DFT results

1. Hf2Pt9Sc (space group P4/mmm, No. 123): r2SCAN Sc 3d orbital occupancy per atom 1.8, centroid of the occupied Sc 3d PDOS (EF = 0) -3.23 eV, Hf 5d orbital occupancy per atom 2.9, centroid of the occupied Hf 5d PDOS (EF = 0) -3.95 eV, Pt 5d orbital occupancy per atom 9.0, centroid of the occupied Pt 5d PDOS (EF = 0) -3.61 eV
2. Pd4Ag (space group Immm): r2SCAN TC 210 K, mean-field transition temperature TMF 269 K, Weiss constant θ 269 K, magnon bandwidth 648 meV